ZrNb2B6 in P6/mmm was studied in DFT-r2SCAN, where its total magnetic moment per atom equals 0.0 Bohr magnetons per atom.
D023-ZrGa3 in I4/mmm was studied in DFT-PBE, where its total magnetic moment per atom equals 0.0 Bohr magnetons per atom.
Within DFT-r2SCAN, rhombohedral NaMgVO₄ in No. 148 is found to have a total magnetic moment per atom of 0.0 Bohr magnetons per atom.
Within r²SCAN+rVV10, rhombohedral Na₃SmBr₆ in No. 148 (remark: 4f moments left out) is found to have a total magnetic moment per atom of 0.0 Bohr magnetons per atom.
alpha-Ti₃SiC₂ was studied in DFT-r2SCAN, where its total magnetic moment per atom equals 0.0 Bohr magnetons per atom.
orthorhombic ThCoSn in No. 62 was studied in DFT-r2SCAN, where its total magnetic moment per atom equals 0.3 Bohr magnetons per atom.
Within DFT-r2SCAN, tetragonal SmPt₂Si₂ in No. 129 (remark: 4f moments left out) is found to have a total magnetic moment per atom of 0.0 Bohr magnetons per atom.
Within DFT-r2SCAN, cubic LiRuSn₂ in No. 225 is found to have a total magnetic moment per atom of 0.0 Bohr magnetons per atom.